With LDA (VWN), we obtain for Cs3Li3As2 in R-3m a hole eff. mass (directional harmonic avg.) of 1.801 m_0. With r2SCAN meta-GGA, we obtain for La2Pd4GaAl3 in P-4m2 a volume per atom of 19.7 Å³/atom. Calculations on Gd2CN2O2 in P-3m1 (+0.75% biaxial strain in the (0001) plane) with HSE06 hybrid DFT yield a hole eff. mass (directional harmonic avg.) of 2.991 m_0 and a largest on-site spin moment of 6.928 μB. Calculations on Mn4HgGaC2 in P-6m2 (spins alternating (11-20) planes) with GGA-PBEsol yield a magnetization M of 0.00 μ_B/atom.